Calculated properties

- Mo2O3 (space group R-3c), +0.5% uniaxial strain along [11-20]: DFT-HSE06 DOS within ~0.2 eV of E$_{F}$ 0.107 states/eV per atom
- V$_{6}$PtMg (space group #200): DFT (LDA) DOS within ~0.2 eV of E$_{F}$ 1.271 states/eV per atom
- Ga$_{3}$BNSb$_{3}$ (space group #8): r2SCAN+SOC DOS within ~0.2 eV of E$_{F}$ 0.214 states/eV per atom
- Hf$_{4}$BN$_{3}$ (space group #221): v2-sregTM DOS within ~0.2 eV of E$_{F}$ 0.276 states/eV per atom
- HfIr (space group #51): DFT (LDA) DOS within ~0.2 eV of E$_{F}$ 0.616 states/eV per atom, ⟨v$_{F}$⟩ 5.658 10⁵ m/s
- MoSi2-type Zr2Pd (space group I4/mmm), +4.5% shear strain between [110] and [001]: DFT-r2SCAN DOS within ~0.2 eV of E$_{F}$ 0.645 states/eV per atom, ⟨v$_{F}$⟩ 4.481 10⁵ m/s, E$_{strain}$ 7.639 meV/atom, τ 2.774 GPa
- PdCuSb2 (space group P-3m1), on the lattice of PdAuSb2: HISS DOS within ~0.2 eV of E$_{F}$ 0.319 states/eV per atom, ⟨v$_{F}$⟩ 8.349 10⁵ m/s
- moncheite (platinum ditelluride), -2.4% biaxial strain in (0001), no Poisson relaxation: v2-sregTM DOS within ~0.2 eV of E$_{F}$ 0.410 states/eV per atom, ⟨v$_{F}$⟩ 5.264 10⁵ m/s
- Hf$_{3}$TaNi$_{2}$ (space group #42): DFT-PBEsol DOS within ~0.2 eV of E$_{F}$ 0.865 states/eV per atom, G$_{Hill}$ 38.97 GPa, polycrystalline Young's modulus (Hill) 108.3 GPa, direction-averaged ω$_{p}$ 2.986 eV, directionally averaged resistivity–mean free path product 16.68 10⁻¹⁶ Ω m², ν$_{H}$ 0.390
- Zr$_{5}$Mo (space group #12): DFT (LDA) DOS within ~0.2 eV of E$_{F}$ 1.351 states/eV per atom
- WC-type tantalum carbide, [11$\bar{2}$0]–[1$\bar{1}$00] shear strain: +3.38%: WC DOS within ~0.2 eV of E$_{F}$ 0.828 states/eV per atom, ⟨v$_{F}$⟩ 3.677 10⁵ m/s
- TaWNb$_{4}$ (space group #65): DFT-PBEsol DOS within ~0.2 eV of E$_{F}$ 1.160 states/eV per atom, G$_{Hill}$ 47.43 GPa, polycrystalline Young's modulus (Hill) 132.1 GPa, ν$_{H}$ 0.393, longitudinal acoustic velocity (polycrystalline average) 4.755 km/s, S-wave velocity of the polycrystalline material 1.998 km/s
- Ti₂NbWN₂ (space group #99): TM DOS within ~0.2 eV of E$_{F}$ 0.895 states/eV per atom
- Sn2S3Te (space group P3m1), on the lattice of Zr2S3Te: rVV10 DOS within ~0.2 eV of E$_{F}$ 0.377 states/eV per atom
- Mg$_{2}$BiN (space group #166): DFT-PBEsol DOS within ~0.2 eV of E$_{F}$ 0.121 states/eV per atom
- AlTlBi2 (space group I-42d): r2SCAN-L DOS within ~0.2 eV of E$_{F}$ 0.109 states/eV per atom